First-principles data

1. Si (Fd-3m), interstitial F at the perfect screw dislocation, Burgers vector 1/2⟨110⟩, line along ⟨110⟩, core structure: glide set, reconstructed with a double period, one defect per 15.4 Å of line: r²SCAN (remark: this method missed its lab check) binding energy to the dislocation (positive if they attract, charge +1) 1.28 eV, binding energy to the dislocation (positive if they attract, charge -1) 1.36 eV
2. GaAs (gallium(III) arsenide) (F-43m), Sn on Ga's site at the As core of the Frank partial of vacancy type, 1/3⟨111⟩ partial dislocation, line along ⟨110⟩, fault in the (111) plane, core configuration of lowest energy found, periodic images of the defect 16.0 Å apart along the line: HSE06 on r2SCAN geometries (remark: the same calculation in r2SCAN missed its lab check in Si; includes the potential of a charged line, which depends on the cell) binding energy to the dislocation (positive if they attract, charge +1) 0.38 eV